Calculated properties

compound, space group, functional, result
CsNa3PbO4, "P-1, triclinic", DFT-r2SCAN, mean Bader charge (Cs) 0.81 e; mean Bader charge (Na) 0.86 e; mean Bader charge (Pb) 1.80 e; mean Bader charge (O) -1.30 e
HfTaW14, Cmmm, DFT-r2SCAN, mean Bader charge (Hf) 1.27 e; mean Bader charge (Ta) 0.74 e; mean Bader charge (W) -0.14 e
C10H8N6Se2Zn, Cmce, r2SCAN+rVV10, mean Bader charge (Zn) 1.35 e; mean Bader charge (C) 0.59 e; mean Bader charge (N) -1.37 e; mean Bader charge (H) 0.12 e; mean Bader charge (Se) 0.02 e
Y2AuZn5, "Cmcm, orthorhombic", DFT-r2SCAN, mean Bader charge (Y) 1.73 e; mean Bader charge (Au) -1.61 e; mean Bader charge (Zn) -0.37 e